Computed values

CHGNet 0.3.0+D3(BJ) (machine-learned potential) predicts that PI3 (space group R-3) has a volume of 38 Å³/atom.